Calculated properties

[rev-vdW-DF2//r²SCAN+rVV10] CuCl2(001) facet, reaction Cu* + 2 Cl* + 2 Htfac(g) → Cu vacancy + Cu(tfac)2(g) + 2 HCl(g) (tfac = trifluoroacetylacetonate) at a top Cu atom (originally bonded to 4 Cl), surface unit cell of 1.67 nm² (remark: r2SCAN+rVV10 missed its lab check on which materials etch; a lower magnetic state may exist; its electronic state is in doubt): energy of the overall reaction per atom removed = 2.63 eV
[ωB97M-V//r²SCAN+rVV10] fluorinated α-Al2O3(0001) with 10.2 F/nm², reaction Al* + 3 F* + 2 NH3(g) → Al vacancy + AlF(NH2)2(g) + 2 HF(g) at a top Al atom (originally bonded to 3 F and 3 O), reconstructed surface, 1.37 nm² cell (remark: r2SCAN+rVV10 missed its lab check on which materials etch; the surface has many rebuilt forms, and lower ones may exist): energy of the overall reaction per atom removed = 6.47 eV
[ωB97M-V//r²SCAN+rVV10] LaCl3(10-10) facet, reaction La* + 3 Cl* + NH3(g) → La vacancy + LaCl2(NH2)(g) + HCl(g) at a top La atom (originally bonded to 8 Cl), surface unit cell of 1.96 nm² (remark: r2SCAN+rVV10 missed its lab check on which materials etch): energy of the overall reaction per atom removed = 6.77 eV
[RPBE//r²SCAN+rVV10] clean Y2O3(111) surface of the bixbyite phase, reaction Y* + 3 HCl(g) + 2 THF(g) → Y vacancy holding 3 H + YCl3(THF)2(g) at a top Y atom (originally bonded to 5 O), surface unit cell of 1.94 nm² (remark: not checked against measurements): energy of the overall reaction per atom removed = -2.43 eV
[rev-vdW-DF2//r²SCAN+rVV10] fluorinated monoclinic ZrO2(-111), with 18.0 F per nm², reaction Zr* + 4 F* + 3 HCOOH(g) → Zr vacancy + ZrF(HCOO)3(g) + 3 HF(g) at a top Zr atom (originally bonded to 6 F; already out on the surface, 6.4 Å from its lattice site), in a rebuilt form of the surface, 1.33 nm² cell (remark: r2SCAN+rVV10 missed its lab check on which materials etch; the surface has many rebuilt forms, and lower ones may exist; the surface is metastable, as it has a lower form): energy of the overall reaction per atom removed = 2.73 eV
[RPBE//r²SCAN+rVV10] beta-ZrF4 (100), reaction Zr* + 4 F* + 4 Htfac(g) → Zr vacancy + Zr(tfac)4(g) + 4 HF(g) (tfac = trifluoroacetylacetonate) at a top Zr atom (originally bonded to 6 F), surface unit cell of 1.54 nm² (remark: r2SCAN+rVV10 missed its lab check on which materials etch): energy of the overall reaction per atom removed = 2.39 eV
[RPBE//r²SCAN+rVV10] bulk SnF4 (space group I4/mmm), etch reaction SnF4(s) + 4 C2H6(g) → Sn(C2H5)4(g) + 4 HF(g) (remark: only r2SCAN+rVV10 has a lab check's verdict): energy of the overall reaction per atom removed = 3.85 eV
[r²SCAN+rVV10] GaF3 bulk (space group R-3c), etch reaction GaF3(s) + 2 Htfac(g) → GaF(tfac)2(g) + 2 HF(g) (tfac = trifluoroacetylacetonate): energy of the overall reaction per atom removed = 1.86 eV
[r²SCAN+rVV10] ScF3(100) at its fivefold site, reaction Sc* + 3 F* + 2 Zn(C2H5)2(g) → Sc vacancy + ScF(C2H5)2(g) + 2 ZnF(C2H5)(g) at a top Sc atom (originally bonded to 5 F), surface unit cell of 1.62 nm² (remark: this method missed its lab check on which materials etch; includes a rearrangement of the surface; the vacancy's form may be peculiar to r2SCAN+rVV10): energy of the overall reaction per atom removed = 8.02 eV
[r²SCAN+rVV10] fivefold-coordinated site on the α-AlF3 (01-12) surface, reaction Al* + 3 F* + 2 Hdmae(g) → Al vacancy + AlF(dmae)2(g) + 2 HF(g) (dmae = 2-dimethylaminoethoxide) at a top Al atom (originally bonded to 5 F), surface unit cell of 1.92 nm² (remark: this method missed its lab check on which materials etch): energy of the overall reaction per atom removed = 4.61 eV
[HSE06-D3(BJ)//r²SCAN+rVV10] beta-PbF2 (111), reaction Pb* + 2 F* + PMe3(g) → Pb vacancy + PbF2(PMe3)(g) at a top Pb atom (originally bonded to 7 F), surface unit cell of 1.35 nm² (remark: not checked against measurements; the vacancy's form may be peculiar to r2SCAN+rVV10): energy of the overall reaction per atom removed = 2.19 eV
[r²SCAN+rVV10] MnCl2 bulk (space group R-3m), etch reaction MnCl2(s) + 2 NMe3(g) → MnCl2(NMe3)2(g): energy of the overall reaction per atom removed = -0.04 eV